With HSE06 on r2SCAN geometries, we obtain for an O atom (bonded to 2 In, 1 Ga and 1 Zn; to 1 In, 1 Ga and 1 Zn without the defect; 3.40 Å from the defect) at an O vacancy with one H 2.9 Å away (charge -1; as H on metal; the missing O was bonded to 2 In and 2 Ga; the metals nearest to the vacant site are Zn at 0.9 Å, In at 2.2 Å, In at 2.4 Å, Ga at 2.6 Å and Zn at 3.4 Å) in amorphous In-Ga-Zn oxide (In:Ga:Zn = 2:3:1) (remark: such values missed their lab check; a learned potential made the glass; metals trap two of the electrons, and in HSE06 such forms are almost never as stable as charge +1) a ¹⁷O NMR quadrupolar coupling parameter C_Q of 3.56 MHz. Calculations on an O atom (bonded to 3 In at 2.11 to 2.26 Å) in amorphous In-Ga-Zn-O (In:Ga:Zn = 10:1:1) (defect-free, melt-quenched sample 6) with HSE06 on r2SCAN geometries (remark: such values missed their lab check; a learned potential made the glass; the sign means little, as η is near 1) yield a ¹⁷O NMR quadrupolar coupling parameter C_Q of 2.25 MHz. Calculations on an O atom (bonded to 5 In at 2.19 to 2.46 Å) in amorphous In-Ga-Zn-O (In:Ga:Zn = 4:1:1) (defect-free, melt-quenched sample 6) with r²SCAN (remark: such values missed their lab check; a learned potential made the glass) yield a ¹⁷O NMR quadrupolar coupling parameter C_Q of 1.23 MHz and an EFG tensor asymmetry of 0.17. With LAK on r2SCAN geometries, we obtain for an O atom (bonded to 2 In and 1 Ga; 3.88 Å from the defect) at interstitial H (charge -1; as a hydroxyl; nearest metals Ga at 2.5 Å, Ga at 2.5 Å, Ga at 2.5 Å, Ga at 2.6 Å and In at 2.8 Å) in a-InGaO (In:Ga = 1:2) (remark: such values missed their lab check; a learned potential made the glass; metals trap two of the electrons, and in HSE06 such forms are almost never as stable as charge +1; includes a lasting rearrangement of the glass) a ¹⁷O NMR quadrupolar coupling parameter C_Q of 3.90 MHz. Calculations on an O atom (bonded to 1 In, 1 Ga and 1 Zn; 2.55 Å from the defect) at interstitial H (charge -1; as H on metal; nearest metals Zn at 1.8 Å, Ga at 1.8 Å, Zn at 2.2 Å, Zn at 2.5 Å and Zn at 2.7 Å) in amorphous In-Ga-Zn-O (In:Ga:Zn = 1:1:4) with r²SCAN (remark: such values missed their lab check; a learned potential made the glass; usually not the lowest form at this charge) yield a ¹⁷O NMR quadrupolar coupling parameter C_Q of 5.04 MHz and an EFG tensor asymmetry of 0.88. With HSE06 on r2SCAN geometries, we obtain for an O atom (bonded to 3 Ga; 2.88 Å from the defect) at an O vacancy (charge 0; the missing O was bonded to 1 Ga and 2 Zn; nearest metals Ga at 1.4 Å, Zn at 1.5 Å, Zn at 1.8 Å, Ga at 3.3 Å and Ga at 3.4 Å) in a-GaZnO (Ga:Zn = 1:1) (remark: such values missed their lab check; a learned potential made the glass) a ¹⁷O NMR quadrupolar coupling parameter C_Q of 5.63 MHz. Calculations on an O atom (bonded to 1 Ga and 3 Zn; 3.50 Å from the defect) at interstitial H (charge -1; as a hydroxyl; nearest metals Zn at 2.5 Å, Zn at 2.5 Å, Zn at 2.8 Å, Zn at 2.9 Å and Ga at 3.0 Å) in a-GaZnO (Ga:Zn = 1:5) with LAK on r2SCAN geometries (remark: such values missed their lab check; a learned potential made the glass; metals trap two of the electrons, and in HSE06 such forms are almost never as stable as charge +1; includes a lasting rearrangement of the glass) yield a ¹⁷O NMR quadrupolar coupling parameter C_Q of 2.94 MHz. With r²SCAN, we obtain for an O atom (bonded to 1 In and 2 Ga; 3.14 Å from the defect) at an O vacancy with two H 4.0 and 5.8 Å away (charge +2; as one H on metal and a hydroxyl; the missing O was bonded to 3 Ga; the metals nearest to the vacant site are Ga at 2.1 Å, Ga at 2.2 Å, Ga at 2.6 Å, Ga at 2.8 Å and Ga at 3.0 Å) in a-InGaO (In:Ga = 1:5) (remark: such values missed their lab check; a learned potential made the glass; includes a lasting rearrangement of the glass) a ¹⁷O NMR quadrupolar coupling parameter C_Q of 5.58 MHz and an EFG tensor asymmetry of 0.28. Calculations on an O atom (bonded to 1 In and 2 Zn; 3.90 Å from the defect) at interstitial H (charge +1; as a hydroxyl; nearest metals In at 2.5 Å, In at 2.6 Å, Ga at 2.6 Å, Zn at 2.7 Å and In at 2.7 Å) in amorphous In-Ga-Zn-O (In:Ga:Zn = 2:1:3) with LAK on r2SCAN geometries (remark: such values missed their lab check; a learned potential made the glass) yield a ¹⁷O NMR quadrupolar coupling parameter C_Q of -3.17 MHz. Calculations on an O atom (bonded to 3 In and 1 Zn at 1.93 to 2.31 Å) in amorphous In-Zn oxide (In:Zn = 1:1) (defect-free, quenched sample 5) with r²SCAN (remark: such values missed their lab check; a learned potential made the glass) yield a ¹⁷O NMR quadrupolar coupling parameter C_Q of 2.22 MHz and an EFG tensor asymmetry of 0.51. Calculations on an O atom (bonded to 1 In and 2 Ga at 1.85 to 2.14 Å) in amorphous In-Ga oxide (In:Ga = 1:1) (defect-free, quenched sample 5) with HSE06 on r2SCAN geometries (remark: such values missed their lab check; a learned potential made the glass) yield a ¹⁷O NMR quadrupolar coupling parameter C_Q of -5.70 MHz. With r²SCAN, we obtain for an O atom (bonded to 4 In; 3.50 Å from the defect) at an O vacancy (charge 0; the missing O was bonded to 4 In; nearest metals In at 1.7 Å, In at 2.3 Å, In at 2.6 Å, In at 2.7 Å and Ga at 2.9 Å) in a-InGaO (In:Ga = 3:1) (remark: such values missed their lab check; a learned potential made the glass; it may ionize in a larger cell) a ¹⁷O NMR quadrupolar coupling parameter C_Q of 1.00 MHz and an EFG tensor asymmetry of 0.08. With r²SCAN, we obtain for an O atom (bonded to 3 Ga at 1.86 to 2.07 Å) in a-InGaO (In:Ga = 2:1) (defect-free, melt-quenched sample 5) (remark: such values missed their lab check; a learned potential made the glass) a ¹⁷O NMR quadrupolar coupling parameter C_Q of -4.16 MHz and an EFG tensor asymmetry of 0.51. Calculations on an O atom (bonded to 3 In and 1 Zn; 3.31 Å from the defect) at an O vacancy with one H 3.7 Å away (charge -1; as H on metal; the missing O was bonded to 1 In and 2 Zn; the metals nearest to the vacant site are Zn at 1.7 Å, In at 1.8 Å, Zn at 1.8 Å, Zn at 3.0 Å and In at 3.4 Å) in amorphous In-Zn oxide (In:Zn = 2:1) with r²SCAN (remark: such values missed their lab check; a learned potential made the glass; it may ionize in a larger cell; metals trap two of the electrons, and in HSE06 such forms are almost never as stable as charge +1) yield a ¹⁷O NMR quadrupolar coupling parameter C_Q of 3.17 MHz and an EFG tensor asymmetry of 0.70. Calculations on an O atom (bonded to 1 In and 3 Zn at 1.91 to 2.22 Å) (the lower in coupling of 2 such) in amorphous In-Zn oxide (In:Zn = 1:5) (defect-free, quenched sample 4) with HSE06 on r2SCAN geometries (remark: such values missed their lab check; a learned potential made the glass) yield a ¹⁷O NMR quadrupolar coupling parameter C_Q of 2.51 MHz. With r²SCAN, we obtain for an O atom (bonded to 1 In and 2 Ga; 2.54 Å from the defect) at an O vacancy (charge +2; the missing O was bonded to 2 Ga and 1 Zn; nearest metals Ga at 2.1 Å, Ga at 2.4 Å, Ga at 2.8 Å, Ga at 3.0 Å and Zn at 3.2 Å) in amorphous In-Ga-Zn-O (In:Ga:Zn = 1:4:1) (remark: such values missed their lab check; a learned potential made the glass) a ¹⁷O NMR quadrupolar coupling parameter C_Q of 6.21 MHz and an EFG tensor asymmetry of 0.28. Calculations on an O atom (bonded to 3 Ga; 2.78 Å from the defect) at an O vacancy holding one H (charge +1; as H on metal; the missing O was bonded to 3 Ga; nearest metals Ga at 1.7 Å, Ga at 1.8 Å, Ga at 2.6 Å, Ga at 3.3 Å and Ga at 3.4 Å) in a-GaZnO (Ga:Zn = 5:1) with HSE06 on r2SCAN geometries (remark: such values missed their lab check; a learned potential made the glass; includes a lasting rearrangement of the glass) yield a ¹⁷O NMR quadrupolar coupling parameter C_Q of 6.22 MHz. With r²SCAN, we obtain for an O atom (bonded to 4 Zn; 3.81 Å from the defect) at interstitial H (charge -1; as a hydroxyl; nearest metals In at 2.4 Å, Zn at 2.5 Å, Zn at 2.5 Å, In at 2.6 Å and Zn at 3.4 Å) in a-InZnO (In:Zn = 1:2) (remark: such values missed their lab check; a learned potential made the glass; it may ionize in a larger cell; metals trap two of the electrons, and in HSE06 such forms are almost never as stable as charge +1) a ¹⁷O NMR quadrupolar coupling parameter C_Q of -2.58 MHz and an EFG tensor asymmetry of 0.23. With r²SCAN, we obtain for an O atom (bonded to 1 In and 3 Zn at 1.92 to 2.19 Å) in amorphous In-Zn oxide (In:Zn = 1:3) (defect-free, quenched sample 6) (remark: such values missed their lab check; a learned potential made the glass) a ¹⁷O NMR quadrupolar coupling parameter C_Q of 2.06 MHz and an EFG tensor asymmetry of 0.46. Calculations on an O atom (bonded to 3 In at 2.06 to 2.13 Å) in amorphous In-Ga-Zn oxide (In:Ga:Zn = 3:2:1) (defect-free, quenched sample 8) with HSE06 on r2SCAN geometries (remark: such values missed their lab check; a learned potential made the glass) yield a ¹⁷O NMR quadrupolar coupling parameter C_Q of 4.79 MHz. Calculations on an O atom (bonded to 3 Ga; 2.94 Å from the defect) at an O vacancy holding two H (charge +2; as one H on metal and a hydroxyl; the missing O was bonded to 3 Ga; nearest metals Ga at 1.8 Å, Ga at 1.9 Å, Ga at 2.3 Å, Ga at 3.0 Å and Ga at 3.7 Å) in Ga2O3 in the amorphous state with LAK on r2SCAN geometries (remark: such values missed their lab check; a learned potential made the glass) yield a ¹⁷O NMR quadrupolar coupling parameter C_Q of 5.78 MHz. Calculations on an O atom (bonded to 3 In and 1 Zn; 2.52 Å from the defect) at interstitial H (charge -1; as H on metal; nearest metals In at 1.8 Å, In at 2.2 Å, Ga at 2.7 Å, Zn at 2.8 Å and Ga at 2.9 Å) in amorphous In-Ga-Zn-O (In:Ga:Zn = 2:1:2) with r²SCAN (remark: such values missed their lab check; a learned potential made the glass; usually not the lowest form at this charge; the sign means little, as η is near 1) yield a ¹⁷O NMR quadrupolar coupling parameter C_Q of 1.70 MHz and an EFG tensor asymmetry of 0.90. With HSE06 on r2SCAN geometries, we obtain for an O atom (bonded to 2 In and 2 Zn; 2.75 Å from the defect) at an O vacancy (charge 0; the missing O was bonded to 1 In and 3 Zn; nearest metals In at 1.8 Å, Zn at 1.9 Å, Zn at 2.1 Å, Zn at 2.7 Å and Zn at 3.7 Å) in amorphous In-Ga-Zn oxide (In:Ga:Zn = 5:1:6) (remark: such values missed their lab check; a learned potential made the glass) a ¹⁷O NMR quadrupolar coupling parameter C_Q of -2.11 MHz. With r²SCAN, we obtain for an O atom (bonded to 2 In and 2 Zn; 3.72 Å from the defect) at an O vacancy (charge +2; the missing O was bonded to 2 In and 2 Zn; nearest metals Zn at 1.8 Å, Zn at 2.0 Å, In at 2.4 Å, In at 2.4 Å and Ga at 3.1 Å) in amorphous In-Ga-Zn-O (In:Ga:Zn = 5:1:3) (remark: such values missed their lab check; a learned potential made the glass; includes a lasting rearrangement of the glass) a ¹⁷O NMR quadrupolar coupling parameter C_Q of -2.02 MHz and an EFG tensor asymmetry of 0.49. Calculations on an O atom (bonded to 4 In; 3.54 Å from the defect) at an O vacancy (charge +2; the missing O was bonded to 4 In; nearest metals In at 2.4 Å, In at 2.4 Å, In at 2.6 Å, In at 2.7 Å and In at 3.6 Å) in amorphous In-Zn oxide (In:Zn = 5:1) with r²SCAN (remark: such values missed their lab check; a learned potential made the glass) yield a ¹⁷O NMR quadrupolar coupling parameter C_Q of 2.43 MHz and an EFG tensor asymmetry of 0.04. With LAK on r2SCAN geometries, we obtain for an O atom (of a hydroxyl; neighbours Ga at 1.89 Å (which has 4 O), Zn at 2.03 Å (4 O); H at 0.999 Å; 1.0 Å from the defect) at interstitial H (charge +1; as a hydroxyl; nearest metals Ga at 2.4 Å, Zn at 2.4 Å, Zn at 2.5 Å, Zn at 2.9 Å and Zn at 3.0 Å) in amorphous Ga-Zn oxide (Ga:Zn = 1:2) (remark: such values missed their lab check; a learned potential made the glass; includes a lasting rearrangement of the glass) a ¹⁷O NMR quadrupolar coupling parameter C_Q of 6.41 MHz and an EFG tensor asymmetry of 0.54. With HSE06 on r2SCAN geometries, we obtain for an O atom (bonded to 3 In at 2.05 to 2.15 Å) in amorphous In2O3 (defect-free, quenched sample 6) (remark: such values missed their lab check; a learned potential made the glass) a ¹⁷O NMR quadrupolar coupling parameter C_Q of 5.38 MHz. With LAK on r2SCAN geometries, we obtain for an O atom (bonded to 2 Ga and 1 Zn; 3.34 Å from the defect) at interstitial H (charge +1; as a hydroxyl; nearest metals Zn at 2.3 Å, Zn at 2.5 Å, Ga at 2.7 Å, Ga at 3.0 Å and In at 3.0 Å) in non-crystalline InGaZnO4 formed by cooling at 270 kelvin per picosecond (remark: such values missed their lab check; a learned potential made the glass) a ¹⁷O NMR quadrupolar coupling parameter C_Q of 4.51 MHz. Calculations on an O atom (bonded to 2 In and 2 Ga; 3.68 Å from the defect) at interstitial H (charge +1; as a hydroxyl; nearest metals Ga at 2.4 Å, In at 2.6 Å, In at 2.7 Å, Zn at 2.8 Å and In at 3.0 Å) in amorphous In-Ga-Zn-O (In:Ga:Zn = 3:1:1) with r²SCAN (remark: such values missed their lab check; a learned potential made the glass) yield a ¹⁷O NMR quadrupolar coupling parameter C_Q of 2.82 MHz and an EFG tensor asymmetry of 0.29. With HSE06 on r2SCAN geometries, we obtain for an O atom (bonded to 1 In, 1 Ga and 2 Zn; 3.07 Å from the defect) at an O vacancy holding two H (charge +2; as one H on metal and a hydroxyl; the missing O was bonded to 2 In and 2 Zn; nearest metals Zn at 1.9 Å, In at 2.2 Å, In at 2.5 Å, Zn at 2.6 Å and Ga at 3.3 Å) in amorphous In-Ga-Zn oxide (In:Ga:Zn = 1:1:2) (remark: such values missed their lab check; a learned potential made the glass) a ¹⁷O NMR quadrupolar coupling parameter C_Q of -2.13 MHz. Calculations on an O atom (bonded to 3 In and 1 Zn; to 2 In and 1 Zn without the defect; 2.74 Å from the defect) at interstitial H (charge +1; as a hydroxyl; nearest metals Zn at 2.5 Å, In at 2.5 Å, In at 2.8 Å, In at 2.9 Å and Ga at 2.9 Å) in amorphous In-Ga-Zn-O (In:Ga:Zn = 3:1:2) with LAK on r2SCAN geometries (remark: such values missed their lab check; a learned potential made the glass; the sign means little, as η is near 1) yield a ¹⁷O NMR quadrupolar coupling parameter C_Q of -3.05 MHz. With r²SCAN, we obtain for an O atom (neighbours Ga at 1.83 Å (which has 4 O), Zn at 1.89 Å (3 O), Zn at 2.06 Å (4 O); 3.32 Å from the defect) at an O vacancy (charge 0; the missing O was bonded to 2 Ga and 1 Zn; nearest metals Ga at 1.2 Å, Ga at 1.5 Å, Zn at 2.7 Å, Ga at 3.5 Å and Zn at 3.6 Å) in a-GaZnO (Ga:Zn = 2:1) (remark: such values missed their lab check; a learned potential made the glass; includes a lasting rearrangement of the glass) a ¹⁷O NMR quadrupolar coupling parameter C_Q of 5.36 MHz and an EFG tensor asymmetry of 0.61.